Calculated properties

formula & symmetry & system & functional & result \\
\hline
tetragonal RhRuBaP₂ & I-4m2, No. 119 & - & PET-MAD-S 1.6 (machine-learned potential) & volume per atom 20.0 Å^3/atom \\
hexagonal Cu₃La₂Si(10-10) surface & P6₃/mmc, No. 194 & film thickness 4.8 Å & GGA-PBEsol & D(E) averaged from about 0.2 eV below to about 0.2 eV above E_F 0.950 states/eV per atom \\
ordered GeS₀.₂₅Se₀.₇₅ & - & 2D sheet & GGA-PBEsol & electron affinity χ 3.42 eV \\
hexagonal MnBr₂ & P6₃mc, No. 186 & neutral Mn vacancy defect, 24-site supercell & r²SCAN+rVV10 & total spin moment per cell 32.99 Bohr magnetons; largest single-site spin moment (m_max) 4.513 Bohr magnetons \\